crystal  case  functional  remark  quadrupole coupling C_Q of ¹¹⁵In [MHz]  field-gradient asymmetry η
InGaZnO4 with an amorphous structure  In atom (bonded to 6 O; 3.47 Å from the defect) at interstitial H (charge -1; as H on metal; nearest metals Zn at 1.7 Å, In at 2.1 Å, Zn at 2.9 Å, Ga at 3.0 Å and In at 3.2 Å)  r2SCAN  such values missed their lab check, which had only other elements; a learned potential made the glass; usually not the lowest form at this charge; includes a lasting rearrangement of the glass  -125  0.31